Computed values

PBEsol on rescaled r2SCAN geometries gives the Mn_Al-O_i pair in aluminum in Fm3̄m (108-site supercell, pair separation 4.35 Å, 1 common host neighbor, O coordinated by 4 Al) (remark: not checked against measurements; may not be converged with the k-mesh) a binding energy (positive if they attract) of 0.037 eV.